Calculated properties

crystal  space group  system  method  result
Hf8Sc7NdN16  R-3m  -  DFT (r2SCAN)  volume 12 Å³ per atom
Zr3Y6N8F2(0001) surface  R-3m  -  r²SCAN+rVV10  surface energy 0.2 J/m²
Ga6Zn4O12S  I-43m  -  DFT (r2SCAN)  shear modulus 38 GPa; Young's modulus 102 GPa
Sc2BiO3F3  P31m  -  r²SCAN+rVV10  density 5.29 g/cm³; energy above competing phases 55 meV/atom; cohesive energy 5.83 eV/atom
CH3NH3InGe2Cl6  P1  -  r²SCAN+rVV10  bulk modulus 13 GPa
Ca9B6N11  P4mm  no spin  DFT (r2SCAN)  energy of formation -1.2 eV per atom
TiCu3O4  P-1  -  r²SCAN+U  net moment 0.0 μB per atom
W2AgS4I  P2/c  -  r²SCAN+rVV10  net moment 0.0 μB per atom
Cd4Mg11Tl2Te16  Cm  -  DFT (r2SCAN)  energy of formation -0.8 eV per atom
Mo3Ac2S12  C2/c  -  DFT (r2SCAN)  net moment 0.0 μB per atom
V3Cd4C2  R-3m  -  DFT (r2SCAN)  energy of formation -0.3 eV per atom
Ca2GaSi3  Imm2  (011) surface  DFT (r2SCAN)  surface energy 0.8 J/m²
Y3AsSe3  I4132  -  hybrid DFT (HSE06)  computed band gap 1.2 eV
Al2SbAs  P-4m2  -  DFT (r2SCAN)  electronic permittivity by r2SCAN 9.36
InAu2Sc  Cmcm  -  DFT (r2SCAN)  shear modulus 37 GPa; Young's modulus 99 GPa
Ba15V32Sb2O128Se15  P1  -  DFT (r2SCAN)  volume 14 Å³ per atom